Computed values

vdW-DF-cx predicts that a (0 1 0) slab of SnGe5 in P21/m, No. 11 (hydrogen-terminated film, 4.1 Å thick) has an IP of 4.86 eV.